Simulation summary

interstitial H in amorphous In-Ga-Zn oxide (In:Ga:Zn = 1:2:1), 171-atom sample no. 1 / HSE06 (relaxed in HSE06) + transition-state theory with r2SCAN prefactors (remark: a learned potential made the glass; the activation energy is too high, to judge by measurements) / log10 of the defect's diffusivity in cm²/s (charge +1, at 100 °C) -19.2 / log10 of the defect's diffusivity in cm²/s (charge +1, at 200 °C) -15.3 / log10 of the defect's diffusivity in cm²/s (charge +1, at 300 °C) -12.7 / log10 of the defect's diffusivity in cm²/s (charge +1, at 400 °C) -10.9
amorphous TiO2 with 4.1 OH per nm², reaction O-H* + Ru(EtCp)2 → O-Ru(EtCp)* + EtCpH (Ru(EtCp)2 = bis(ethylcyclopentadienyl)ruthenium) at a full inhibitor layer of ethanol (bound by EtOH + OH* → C2H5O* + H2O; 4.1 per nm²), less one molecule per cell,, 1.46 nm² cell, gas at 10 Pa / transition-state theory on optB88-vdW//r2SCAN+rVV10 (remark: not checked against measurements; one patch of a glass that a learned potential made; the separated products may be too high; with estimated vibrations) / Arrhenius activation energy of desorption of the gaseous product (250 °C) 1.55 eV / log10 of the rate constant of desorption of the gaseous product in s⁻¹ (250 °C) 3.3
elementary step BBB* → B2* + B* on the Si-terminated (011) surface of PtSi (axes b < a < c) / harmonic transition-state theory on rev-vdW-DF2 (remark: this method missed its lab check on barriers; the surface itself rearranges) / log10 of the forward rate constant in s⁻¹ (200 °C) 1.2 / log10 of the forward rate constant in s⁻¹ (300 °C) 3.3 / log10 of the forward rate constant in s⁻¹ (400 °C) 4.7
amorphous oxide of In and Ga in the atomic ratio 1:2, In atom (bonded to 6 O; 3.30 Å from the defect) at an O vacancy (charge +2; the missing O was bonded to 1 In and 2 Ga; nearest metals In at 1.9 Å, Ga at 2.0 Å, Ga at 2.1 Å, In at 3.3 Å and In at 3.4 Å) / LAK on r2SCAN geometries (remark: such values missed their lab check, which had only other elements; a learned potential made the glass; includes a lasting rearrangement of the glass) / quadrupole coupling C_Q of ¹¹⁵In 218 MHz
α-PbO2-type TiO2 with 1 Ba for Ti and 1 O vacancy in 8 formula units, lowest arrangement found, stress-free / HSE06 on r2SCAN+rVV10 geometries (remark: the same calculation in r2SCAN+rVV10 missed its lab check; the rutile cell is partly reconstructed; the α-PbO2-type cell is probably only metastable; the α-PbO2-type cell is partly reconstructed; these methods wrongly put other TiO2 phases below rutile; the α-PbO2-type cell's phonons weren't tested) / energy relative to the rutile phase 28.7 meV per formula unit
a-InGaZnO (In:Ga:Zn = 1:1:4), Ga atom (bonded to 5 O at 1.87 to 2.04 Å), defect-free, quenched sample 3 / r2SCAN meta-GGA (remark: such values missed their lab check; a learned potential made the glass) / quadrupole coupling C_Q of ⁷¹Ga -12.9 MHz / field-gradient asymmetry η 0.37
the reaction HCOOH* → CHOH* + O* on Ru(0001) precovered with 1.9 (EtCp) per nm², 1.59 nm² cell / harmonic transition-state theory on rev-vdW-DF2 (remark: this method missed its lab check on clean surfaces' barriers) / log10 of the forward rate constant in s⁻¹ (200 °C) 4.8 / log10 of the forward rate constant in s⁻¹ (300 °C) 6.1 / log10 of the forward rate constant in s⁻¹ (400 °C) 7.0
aqueous conversion of [HfCl(OH)2(H2O)4]⁺ (pentagonal bipyramidal, singlet) to [HfCl(OH)2(H2O)5]⁺ (dodecahedral, singlet), balanced by liquid water / PBE0-D3(BJ)/SMD//B3LYP-D4 with no outer waters (remark: not checked against measurements) / standard Gibbs energy change at 25 °C 21.7 kJ/mol
F⁻ + Hf(NH₃)⁺ ion-pair channel of gas-phase HfF(NH₃) under electron impact / CCSD(T)//ωB97X-D3(BJ) (remark: not checked against measurements; spin-contaminated) / thermochemical threshold energy at 0 K 9.18 eV
cubic diamond (carbon), boron–vacancy pair, in its lowest form at each charge / DD-r2SCAN / lowest principal value of the elastic dipole (positive if it expands the crystal) (charge 0) -1.4 eV / middle principal value of the elastic dipole (positive if it expands the crystal) (charge 0) 3.8 eV / highest principal value of the elastic dipole (positive if it expands the crystal) (charge 0) 13.3 eV
single Cl atom inserted into amorphous Ta₃₆Si₁₄N₅₀, mean over cells, without zero-point energy / r2SCAN meta-GGA (remark: not checked against measurements; a most stable site has a host atom moved to another place, and a lower one may have been missed; the glass itself settled at a site, which makes this unsure; leaves out a cell with no converged saddle; for H in metallic glasses such barriers are mostly above the measured ones; a learned potential made the glass) / activation energy of diffusion 4.37 eV
pristine Mo(110), reaction [C4H9S]* + InMe3 → Me* + [C4H9S]InMe2 (InMe3 = trimethylindium) at a full inhibitor layer of butanethiol (bound by BuSH → C4H9S* + ½ H2; 5.9 per nm²), 1.54 nm² cell, gas at 10 Pa / transition-state theory on optB88-vdW//r2SCAN+rVV10 (remark: not checked against measurements; from a constrained structure, not a true saddle; other bonds change too; the top may be a constrained point on the way into the layer; with estimated vibrations) / log10 of the net rate per site in s⁻¹, ignoring competing reactions (150 °C) -33.7 / log10 of the net rate per site in s⁻¹, ignoring competing reactions (250 °C) -27.3 / log10 of the net rate per site in s⁻¹, ignoring competing reactions (350 °C) -22.9
gas-phase reaction Ti(iPr)4 → TiH(iPr)3 + propene / transition-state theory on r2SCAN-D4//PBE0-D3(BJ) (remark: not checked against measurements; the saddle lies below the separated products) / log10 of the high-pressure rate constant in s⁻¹ (200 °C) -0.8 / log10 of the high-pressure rate constant in s⁻¹ (300 °C) 1.7 / log10 of the high-pressure rate constant in s⁻¹ (400 °C) 3.4
gaseous Zr(C7H7)(C5H5) (C7H7 has SMILES C1=CC=C[CH-]C=C1), from the crystal with space group Pnma, 4 formula units per primitive cell / r2SCAN on an unrelaxed geometry taken from a crystal / energy of the S = 1 state relative to the S = 0 state 185 kJ/mol
reaction cyclo[CH(SiH2)CHCHCHCH]* → cyclo[CH(SiH)CHCHCHCH]* + H* on Ni/Si-terminated NiSi(010) (axes b < a < c) / r2SCAN+rVV10//rev-vdW-DF2 (remark: not checked against measurements) / reaction energy (each species adsorbed separately) -0.34 eV
aqueous-phase reaction between CH₃C(O)OOH and Ge(GeH₃)₄ forming CH₃COOH and Ge(GeH₃)₃(OGeH₃), undissociated molecules at 1 mol/L in pure water, no explicit solvent / PBE0-D3(BJ)/SMD//B3LYP-D4 (remark: checked against only a few measurements) / Gibbs energy of reaction at 25 °C -313.3 kJ/mol
fifth transition state in the aqueous cleavage of the Si-O bond of SiF3-OSi(OH)3 (a cluster model of SiO2) by F⁻ with NH4⁺, 3 further explicit waters, etchant at 1 mol/L, its parts already together, associative path; at this point: Si-O breaks / ωB97M-V/SMD//B3LYP-D4 / Si-O Wiberg bond order (bond to the leaving group) 0.10 / intrinsic atomic orbital charge on the central Si 2.02 e / intrinsic atomic orbital charge on the leaving O -0.90 e
gas-phase dissociative ionization e⁻ + Ga(tBu)2 → Ga(tBu)⁺ + tBu + 2 e⁻ / ωB97M-V//ωB97X-D3(BJ) (remark: not checked against measurements) / thermochemical threshold energy at 0 K 7.74 eV
aluminum nitride, ruthenium at the aluminum position, net spin 1 μB at charge 0 and 2 μB at charge -1 / DD-r2SCAN (remark: the spin is unsure; such values missed their lab check) / vertical emission energy if radiative (electron capture at charge 0) 1.98 eV / vertical photoionization energy (electron release from charge -1) 3.46 eV / vertical emission energy if radiative (hole capture at charge -1) 3.19 eV / vertical photoionization energy (hole release from charge 0) 4.67 eV
bixbyite-structure Y₂O₃(111) surface hydroxylated with 3.1 bridge-bonded OH per nm², reaction O-H* + HfCl4 → O-HfCl3* + HCl (first ligand exchange), 1.94 nm² cell / rev-vdW-DF2//r2SCAN+rVV10 (remark: r2SCAN+rVV10 missed its lab check on barriers; a barrierless path may exist; a lower path may exist; the saddle may be that of another motion) / activation barrier (from the adsorbed state) 1.44 eV / transition-state energy (relative to the separated reactants) -1.68 eV
bare C54-TiSi2(001), reaction HfCl4 → HfCl3* + Cl* at a full inhibitor layer of 3-hexyne (bound by hexyne → C6H9* + H*; 2.6 per nm²), 1.57 nm² cell, gas at 10 Pa / transition-state theory on r2SCAN+rVV10 (remark: not checked against measurements; an unconfirmed saddle; other bonds change too; the product can fall back, so it assumes a further step that takes 1 s; the slab has a lower form; with estimated vibrations) / log10 of the net rate per site in s⁻¹, ignoring competing reactions (150 °C) -22.1 / log10 of the net rate per site in s⁻¹, ignoring competing reactions (250 °C) -20.5 / log10 of the net rate per site in s⁻¹, ignoring competing reactions (350 °C) -19.4
aqueous Si–N hydrolysis of the SiF₃-NHSiH₃ cluster model of SiN_x with water as the attacking species, 3 further explicit waters, in pure water, associative path / PBE0-D3(BJ)/SMD//B3LYP-D4 (remark: this method missed its lab check; ωB97M-V's Si-N barriers are far below those from measured etch rates) / Gibbs energy barrier at 25 °C (largest rise from the reactants or any minimum reached first) 29.3 kJ/mol / log10 of the Eyring rate per bond in s⁻¹ (25 °C, in pure water) 7.7
Si dangling bond backed by two O and one Si near the SiO₂/Si(111) interface, 1.4 Å into the amorphous SiO2 from interface 1, total charge +1, reaction: Si-H + H on an anion → bare Si + H2 / HSE06 hybrid DFT (remark: one path at one site in one model; this method missed its lab check) / reverse barrier 0.55 eV
vapor-phase conversion of PtCl₂(CO)₂ and AlH(CH₃)₂ into PtHCl(CO)₂ and Al(CH₃)₂Cl by exchange of ligands / PBE0-D3(BJ)//ωB97X-D3(BJ) (remark: not checked against measurements) / reaction enthalpy at 298 K -147.4 kJ/mol
amorphous InGaZnO4 of low density (4.75 g/cm³), Zn atom (neighbours O at 1.96, 1.98, 2.02 and 2.02 Å; nearest metal Zn at 3.08 Å; 4.09 Å from the defect) at an O vacancy holding one H (charge 0; as H on metal; the missing O was bonded to 2 In and 1 Ga; nearest metals Ga at 1.8 Å, In at 2.0 Å, In at 3.0 Å, Zn at 3.1 Å and In at 3.8 Å) / HSE06 on r2SCAN geometries (remark: not checked against measurements; a learned potential made the glass; the isotropic part lacks core polarization; this form is never the stable one in HSE06) / isotropic ⁶⁷Zn hyperfine coupling 3.6 MHz / principal ⁶⁷Zn hyperfine value (smallest in size) 2.3 MHz / principal ⁶⁷Zn hyperfine value (middle in size) 3.0 MHz / principal ⁶⁷Zn hyperfine value (largest in size) 5.4 MHz
first transition state in the aqueous cleavage of the Si-C bond of Si(OH)3-CH2OH (a cluster model of a low-k film, as made or after a plasma) by acid hydrolysis with H3O⁺, 3 further explicit waters, etchant at 1 mol/L, dissociative path; at this point: Si-C breaks and H transfer / ωB97M-V/SMD//B3LYP-D4 / Si-C Wiberg bond order (bond to the leaving group) 0.39 / intrinsic atomic orbital charge on the central Si 1.92 e / intrinsic atomic orbital charge on the leaving C -0.43 e
rhombohedral LaAlO3 (R-3c), vacancy of La next to a vacancy of O, charge -1, atom: Al with 6 O at 1.86 to 1.95 Å, 3.2 Å from the defect / r2SCAN ΔSCF (remark: such values missed their lab check, which had only other elements) / core-level Al 2p binding-energy shift (relative to the perfect crystal) -0.13 eV / initial-state part of the Al 2p shift (relative to the perfect crystal) -0.15 eV / final-state (screening) part of the Al 2p shift (relative to the perfect crystal) 0.02 eV
gaseous SiBr, name: bromosilylidyne radical / binary-encounter-Bethe (BEB) theory on Hartree-Fock orbitals with an ωB97M-V threshold (remark: not checked against measurements) / total electron-impact ionization cross section at 50 eV 8.17 Å² / total electron-impact ionization cross section at 70 eV 7.98 Å² / total electron-impact ionization cross section at 100 eV 7.26 Å² / total electron-impact ionization cross section at 200 eV 5.23 Å² / total electron-impact ionization cross section at 500 eV 2.85 Å² / total electron-impact ionization cross section at 1000 eV 1.67 Å²
amorphous oxide of Ga and Zn in the atomic ratio 1:2, O atom (bonded to 1 Ga and 2 Zn at 1.78 to 1.93 Å), defect-free, quenched sample 2 / HSE06 on r2SCAN geometries (remark: such values missed their lab check; a learned potential made the glass) / quadrupole coupling C_Q of ¹⁷O 5.31 MHz
boron nitride (#186), slip by 1/3[11̄00] on the (0001) plane, in the glide set / LDA on r2SCAN geometries (remark: not checked against measurements) / unstable stacking fault energy (relaxed only along the normal) 3664 mJ/m² / fault energy after the whole slip (relaxed only along the normal) -227 mJ/m²
zinc-blende GaAs (F-43m), Si on Ga's site next to interstitial H, charge 0 / r2SCAN meta-GGA (remark: such values missed their lab check; one k-point can split like atoms by about 0.3 eV) / initial-state As 3d binding-energy shift from the perfect crystal (mean over 3 atoms 2.5 Å from the defect's centre) 0.15 eV / initial-state As 3d binding-energy shift from the perfect crystal (one atom 3.6 Å from the defect's centre, the lower in value of 2 sorts there) -0.19 eV / initial-state As 3d binding-energy shift from the perfect crystal (mean over 3 atoms 3.6 Å from the defect's centre, the higher in value of 2 sorts there) 0.00 eV
a-InGaZnO (In:Ga:Zn = 2:2:1), Ga atom (neighbours O at 1.86, 1.88 and 1.90 Å; H at 1.58 Å; nearest metal Zn at 3.08 Å; 1.58 Å from the defect) at interstitial H (charge -1; as H on metal; nearest metals Ga at 1.6 Å, In at 2.5 Å, Zn at 3.3 Å, Zn at 3.3 Å and In at 3.3 Å) / LAK ΔSCF on r2SCAN geometries (remark: not checked against measurements; a learned potential made the glass; usually not the lowest form at this charge; without the cell's charged background, about 0.2 eV higher per unit of positive charge) / core-level Ga 2p binding-energy shift (relative to its element's mean in the defect-free film) -0.37 eV